Computed values

| compound | space group | theory | remark | result | experiment |
|---|---|---|---|---|---|
| orthorhombic GeS | #62 | r²SCAN | - | D$_{calc}$ 3.93 g cm⁻³; formation energy with respect to competing phases 44 meV per atom; atomization energy per atom 3.67 eV per atom | density = 4.24 g/cm³ (orthorhombic), cohesive energy = 715 kJ/mol (heats of formation) |
| O$_4$SSr | #88 | r²SCAN | - | magnetization M 0.00 μB per atom | - |
| Cu$_4$O$_4$Ta | #13 | r²SCAN | - | D$_{calc}$ 7.17 g cm⁻³; formation energy with respect to competing phases 89 meV per atom; atomization energy per atom 5.25 eV per atom; D(E$_F$) 0.08 per eV per atom | - |
| As$_5$La$_3$Mo | #14 | r2SCAN+rVV10 | - | average volume per atom 25.9 Å3/atom | - |
| CaAc2AgAs3 | R3m | HSE | - | calculated E$_g$ 0.91 eV | - |
| Sr$_{2}$Mn$_{2}$P$_{2}$NH | Cmcm, No. 63 | r²SCAN | - | spin-spiral energy gain over the lowest collinear state 15.2 meV per magnetic atom; spin-spiral twist rate q 340 ° per nm; spin-spiral wavelength λ 11 Å; canting angle from collinear alignment of the spin spiral's closest spins that rotate relative to each other 32 deg | - |
| Bi$_3$Co | #155 | r2SCAN+rVV10 | the magnetic order is undecided | magnetization M 0.47 μB per atom | - |
| CuNiPd$_2$ | #123 | GGA-PBEsol | - | magnetization M 0.24 μB per atom | - |
| AgAuCuNaS$_2$ | #9 | HSE | - | average volume per atom 20.9 Å3/atom | - |
| O$_6$Sn$_2$Tc | #162 | r²SCAN | - | average volume per atom 11.5 Å3/atom | - |
| Ag$_2$NbO$_3$ | #147 | r²SCAN | - | formation energy from the elements -1.73 eV per atom | - |
| C$_2$Mn$_2$V | #63 | r²SCAN | - | D$_{calc}$ 6.35 g cm⁻³; atomization energy per atom 5.42 eV per atom; D(E$_F$) 0.403 per eV per atom | - |